First-principles data

LDA run on GeSiO4(010) surface (Cmmm), 9.2 Å film finished: IP = 7.80 eV